r2SCAN with semicore states run on low-density amorphous structure of InGaZnO4 at 5.24 grams per cubic centimetre, O atom (bonded to 2 In, 1 Ga and 1 Zn at 1.88 to 2.32 Å), melt-quench model no. 3, without defects (remark: such values missed their lab check; a learned potential made the glass) finished: nuclear quadrupole coupling constant C_Q of ¹⁷O = -3.13 MHz